crystal & space group & system & method & m$_e$* [m0] \\
\hline
BeCN2 & I-42d & +0.75% biaxial strain in the (001) plane & DFT-r2SCAN & 0.90 \\